[DFT (r2SCAN)] Fe4CoPt3 in P4/mmm: formation energy = -0.3 eV per atom
[TASK] orthorhombic CaPb2Te3 in Immm, +0.5% uniaxial strain along [010] (remark: doubtful): electron effective mass = 0.18 electron masses
[rVV10] triclinic C18H10F3NO6S4 in P-1, at 3 GPa: longest distance from O to its first shell of neighbours = 1.464 Å, change in volume = -12.43 %
[MACE-MPA-0 (machine-learned potential)] rhombohedral ZrTa3CrN5 in R3m: volume = 11 Å³ per atom
[DFT (PBEsol)] monoclinic TiSiGe in P2/c, -1.5% biaxial strain in the (010) plane: calculated band gap = 0.0 eV
[DFT (r2SCAN)] orthorhombic Pt10InPb in Pmmm: density of states within about 0.4 eV of the Fermi level = 0.801 states/eV per atom, shear modulus (Hill average) = 46.01 GPa, Young's modulus (Hill average) = 129.1 GPa, Poisson's ratio (Hill average) = 0.403, longitudinal speed of sound in a polycrystal = 3.812 km/s, transverse speed of sound in a polycrystal = 1.540 km/s
[evGW@r2SCAN] monoclinic CuAgSbO3 in Pc: calculated smallest direct gap = 2.444 eV
[DFT (PBEsol)] tetragonal PuOs2Si2 in I4/mmm: formation energy = -0.6 eV per atom
[DFT (r2SCAN)] orthorhombic Ag2Cu4Pt in Imm2 (remark: doubtful: two programs disagree under PBEsol): lattice constant c = 19.40 Å
[hybrid DFT (HSE06)] tetragonal LiAg2NbSe4 in P-42m: calculated band gap = 2.0 eV
[r2SCAN+D3(BJ)] trigonal MgAl2GeO6 in P-3m1: onset of strong absorption (10 per μm) = 5.231 eV, reflectance at 589 nm = 8.359 %, refractive index at 589 nm = 1.813, extinction coefficient at 589 nm = 0.017, refractive index at 193 nm = 1.943, extinction coefficient at 193 nm = 0.277
[OFR2] Zn2Sn2BiAsSb2 in P1, +2.4% uniaxial strain along [001]: density of states within about 0.2 eV of the Fermi level = 0.032 states/eV per atom
[DFT (r2SCAN)] BaMgAgGa in R3m, +3.6% uniaxial strain along [0001]: density of states within about 0.2 eV of the Fermi level = 0.616 states/eV per atom, mean Fermi velocity = 3.838 10⁵ m/s, uniaxial stress, positive in tension = 1.849 GPa
[DFT (PBEsol)] trigonal Cu2HfP2 in P-3m1, -1% biaxial strain in the (0001) plane: density of states within about 0.2 eV of the Fermi level = 0.136 states/eV per atom, energy relative to the unstrained cell = 2.639 meV/atom, mean in-plane stress, positive in tension = -2.867 GPa
[hybrid DFT (HSE06)] monoclinic TiMoSe4 in P2/m: density of states within about 0.2 eV of the Fermi level = 0.267 states/eV per atom
[HLE17] tetragonal MoRh2Al3 in P4/mmm: magnetic moment = 0.2 μB per atom
[DFT (LDA)] Cu6SnMoS8 in F-43m, +1.8% shear strain between [110] and [001]: hole mass (harmonic mean over directions) = 0.491 m_e
[TASK] cubic Rb2AgNiF6 in Fm-3m: density of states within about 0.2 eV of the Fermi level = 0.154 states/eV per atom, spin polarisation near the Fermi level = 82.78 %, largest spin moment on one atom = 1.372 μB
[hybrid DFT (HSE06)] monoclinic Mg2CrTaN4 in P2/m: largest spin moment on one atom = 2.793 μB
[hybrid DFT (HSE06)] tetragonal Ni4CoAl5 in P4/mmm (remark: doubtful): density of states within about 0.2 eV of the Fermi level = 0.238 states/eV per atom
[DFT (LDA)] monoclinic Cu2ZnSnS2Se2 in C2 (remark: doubtful: it includes the strain energy of another functional's geometry): formation energy = -0.5 eV per atom
[LAK] monoclinic RuRhFe2P4 in Pm (remark: doubtful): calculated band gap = 0.0 eV
[DFT (r2SCAN)] monoclinic Cu3AlGa2Te6 in Cm, Cm order with 40% unlike pairs: density of states within about 0.4 eV of the Fermi level = 0.151 states/eV per atom, energy relative to the P31m order = -14.36 meV/atom
[hybrid DFT (HSE06)] trigonal Lu2S2Te in P-3m1: calculated band gap = 2.2 eV